DFT results

crystal	case	theory	remark	log10 of the rate constant of the reaction from the adsorbed state in s⁻¹ (250 °C)
OH-terminated amorphous SiO<sub>2</sub> (4.1 OH nm⁻²)	reaction [C5H9O2]* + Hf(NMe2)4 → NMe2* + [C5H9O2]Hf(NMe2)3 (Hf(NMe2)4 = tetrakis(dimethylamido)hafnium) at a full inhibitor layer of pivalic acid (bound by tBuCOOH + OH* → C5H9O2* + H2O; 2.8 per nm²), 1.45 nm² surface unit cell, gas-phase pressure of 10 Pa	transition-state theory on ωB97M-V//r2SCAN+rVV10	not checked against measurements; an unconfirmed saddle; one patch of a glass that a learned potential made; the slab has a lower form; with estimated vibrations	-6.3
amorphous Si3N4 with 4.3 NH2 and 4.3 NH per nm²	reaction [C2H3O2]* + Ru(EtCp)(dmpd) → dmpd* + [C2H3O2]Ru(EtCp) (Ru(EtCp)(dmpd) = (2,4-dimethylpentadienyl)(ethylcyclopentadienyl)ruthenium) at a full inhibitor layer of acetic acid (bound by AcOH + NH2* → C2H3O2* + NH3; 4.3 per nm²), less one molecule per cell,, 1.16 nm² cell, gas at 10 Pa	transition-state theory on HSE06-D3(BJ)//r2SCAN+rVV10	not checked against measurements; from a constrained structure, not a true saddle; its edge-sharing tetrahedra may be unusually reactive; one patch of a glass that a learned potential made; the slab has a lower form; with estimated vibrations	-36.1
OH-terminated amorphous HfO<sub>2</sub> (6.7 OH nm⁻²)	reaction O-H* + Hf(MeCp)2Me(OMe) → O-Hf(MeCp)2(OMe)* + CH4 (Hf(MeCp)2Me(OMe) = methoxo(methyl)bis(methylcyclopentadienyl)hafnium) at a full inhibitor layer of bis(dimethylamino)dimethylsilane (bound by SiMe2(NMe2)2 + H* → SiC4H12N* + C2H7N; 1.7 per nm²), 1.19 nm² surface unit cell, gas-phase pressure of 10 Pa	transition-state theory on rev-vdW-DF2//r2SCAN+rVV10	not checked against measurements; a surface atom is drawn up, over an unknown barrier; an unconfirmed saddle; one patch of a glass that a learned potential made; with estimated vibrations	-9.3
OH-terminated amorphous Al<sub>2</sub>O<sub>3</sub> (7.2 OH nm⁻²)	reaction HfCl4 → HfCl3* + Cl*, 1.11 nm² surface unit cell, gas-phase pressure of 10 Pa	transition-state theory on optB88-vdW//r2SCAN+rVV10	r2SCAN+rVV10 missed its lab check on sticking probabilities; includes a surface proton's move; one patch of a glass that a learned potential made; other bonds change too; the slab has a lower form	11.7